Calculated properties

- a free-standing (001) film of 6 cation layers cut from tetragonal (P42/nmc) Hf0.5Zr0.5O2, indexed on a 3.6 × 3.6 × 5.2 Å cell, Hf and Zr in alternate planes, 1×2 cell, bare: r2SCAN+rVV10 (remark: not checked against measurements; it may have no barrier to the lower form; only metastable) mean cation q_Bader (cation layer 1 from the surface, two-face average) 2.60 e, mean cation q_Bader (cation layer 2 from the surface, two-face average) 2.66 e, mean cation q_Bader (cation layer 3 from the surface, two-face average) 2.67 e
- substrate-free HfO2 film with a thickness of 6 cation layers, cut parallel to the (100) plane of the polar Pca21 crystal, uncapped slab with 1×2 periodicity, polar axis ∥ c: r2SCAN+rVV10 (remark: not checked against measurements) mean cation q_Bader (cation layer 1 from the surface, two-face average) 2.58 e, mean cation q_Bader (cation layer 2 from the surface, two-face average) 2.65 e, mean cation q_Bader (cation layer 3 from the surface, two-face average) 2.66 e
- substrate-free ZrO2 film with a thickness of 4 cation layers, cut parallel to the (001) plane of the polar Pca21 crystal, P_s along c, 1×2 surface mesh, O²⁻ added to and removed from the positive and negative faces respectively, 1 each per 53 Å² cell: r2SCAN+rVV10 (remark: not checked against measurements; it may have no barrier to the lower form; only metastable) mean Bader charge of the cations in cation layer 1 from the face the polarization points toward 2.59 e, mean Bader charge of the cations in cation layer 2 from the face the polarization points toward 2.66 e, mean Bader charge of the cations in cation layer 3 from the face the polarization points toward 2.67 e, mean Bader charge of the cations in cation layer 4 from the face the polarization points toward 2.60 e